{"formula": "MgCo2Mn2O8", "sg": "Imm2", "xc": "r2SCAN+U", "largest atom-resolved magnetic moment [Bohr magnetons]": 2.65, "magnetic polarization J [T]": 0.00, "ferromagnetic stabilization energy relative to the lowest competing magnetic order [meV per magnetic atom]": -1}
{"formula": "La3RhSn", "sg": "Pnma, orthorhombic", "xc": "r²SCAN", "largest atom-resolved magnetic moment [Bohr magnetons]": 0.03, "magnetic polarization J [T]": 0.02, "magnitude of the spin polarisation of the Fermi-level density of states [%]": 0.00}
{"formula": "TiTa", "sg": "P2_1/m, monoclinic", "xc": "r²SCAN", "largest atom-resolved magnetic moment [Bohr magnetons]": 0.32, "magnetic polarization J [T]": 0.01, "magnitude of the spin polarisation of the Fermi-level density of states [%]": 7}
{"formula": "CaLaCr2O6", "sg": "Pmn2_1, orthorhombic", "xc": "r2SCAN+U", "largest atom-resolved magnetic moment [Bohr magnetons]": 2.24, "magnetic polarization J [T]": 0.00, "ferromagnetic stabilization energy relative to the lowest competing magnetic order [meV per magnetic atom]": -32}
{"formula": "Bi6MgO12", "sg": "R-3, rhombohedral", "xc": "r²SCAN", "remark": "the magnetic order is undecided", "largest atom-resolved magnetic moment [Bohr magnetons]": 0.29, "magnetic polarization J [T]": 0.17, "magnitude of the spin polarisation of the Fermi-level density of states [%]": 37, "ferromagnetic stabilization energy relative to the lowest competing magnetic order [meV per magnetic atom]": 4}
{"formula": "MnIn2F6", "sg": "P-1, triclinic", "xc": "r2SCAN+U", "largest atom-resolved magnetic moment [Bohr magnetons]": 4.16, "magnetic polarization J [T]": 0.00, "ferromagnetic stabilization energy relative to the lowest competing magnetic order [meV per magnetic atom]": -1}
{"formula": "CuAs2O6", "sg": "C2/m, monoclinic", "xc": "r2SCAN+U", "largest atom-resolved magnetic moment [Bohr magnetons]": 0.78, "magnetic polarization J [T]": 0.00, "ferromagnetic stabilization energy relative to the lowest competing magnetic order [meV per magnetic atom]": -7}
{"formula": "orthorhombic CaVO3", "xc": "r²SCAN", "largest atom-resolved magnetic moment [Bohr magnetons]": 0.81, "magnetic polarization J [T]": 0.22, "ferromagnetic stabilization energy relative to the lowest competing magnetic order [meV per magnetic atom]": 11}